Calculated properties

Q: What does r²SCAN give for CsCdN₃O₆ in R3 (remark: doubtful)?
A: The hole mass (harmonic mean over directions) is 1.515 m_e.